Simulation summary

* ZrHfSiO₆ (P1, triclinic): DFT-PBEsol (remark: doubtful: the cell and its end members may not have kept one structure) mixing energy relative to HfZr₂O₆ and HfSi₂O₆ in the C2 structure -2.971 meV/atom